Calculated properties

When BeScON [Pca21] is calculated with r2SCAN, from the elastic constants, the v_L (polycrystal) is 9.87 km/s, the polycrystalline shear wave velocity v_s is 5.76 km/s and the elastic Debye temperature is 895 K.
We ran r2SCAN, from the elastic constants on the bismuth hafnium tantalum oxide BiHfTaO6 [Pna21] and found that its v_L (polycrystal) is 4.84 km/s, its polycrystalline shear wave velocity v_s is 2.82 km/s and its elastic Debye temperature is 392 K.
When the cesium protactinium selenide CsPaSe3 [Pm-3m] is calculated with r2SCAN, from the elastic constants, the v_L (polycrystal) is 4.03 km/s, the polycrystalline shear wave velocity v_s is 2.23 km/s and the elastic Debye temperature is 223 K.
We ran r2SCAN, from the elastic constants on SrZr(BO3)2 [R-3c] and found that its v_L (polycrystal) is 6.40 km/s, its polycrystalline shear wave velocity v_s is 3.20 km/s and its elastic Debye temperature is 443 K.
When BeCN2 [P21/c] is calculated with r2SCAN, from the elastic constants, the v_L (polycrystal) is 11.31 km/s, the polycrystalline shear wave velocity v_s is 6.53 km/s and the elastic Debye temperature is 955 K.